formula; space group; system; theory; ionization energy [eV]
Cs5RbIn2Bi2As2(100) surface; C2/m, monoclinic; -; r2SCAN+rVV10; 2.23
Ba2PtTiO6; Fm-3m; (211) surface; r²SCAN; 5.06
Ca3As2O6(010) surface; P21/c, monoclinic; -; r²SCAN; 5.65
GaAl4N5(11-20) surface; R3m, rhombohedral; -; r²SCAN; 5.62
ZnInGeN3(310) surface; C2221, orthorhombic; -; r2SCAN+rVV10; 5.64
Al6Sb4Te3(010) surface; Cc, monoclinic; -; r2SCAN+rVV10; 5.42
AcN(11-20) surface; R3m, rhombohedral; -; r2SCAN+rVV10; 2.41
chalcopyrite GaAlP2(102) surface; -; -; r²SCAN; 5.78
CaSiTeO6; P-31c; (10-12) surface; r²SCAN; 6.41
Cd7SiAs6(110) surface; P213, cubic; -; r2SCAN+rVV10; 4.85
guyanaite (CrO(OH)); Pmn21, orthorhombic; (010) slab; r2SCAN+U; 4.72
Tl2CdSiTe4; I-42m; (110) surface; r²SCAN; 4.68
InGa2SnO6(101) surface; Pnnm, orthorhombic; -; r²SCAN; 5.67
CaFe2O4-type CaCo2O4(100) surface; -; spin polarisation off; r2SCAN+rVV10; 1.84
BeSiP2(101) surface; C222, orthorhombic; -; r²SCAN; 5.82
Cs3Al3OSe4S(100) surface; P21/c, monoclinic; -; r²SCAN; 4.13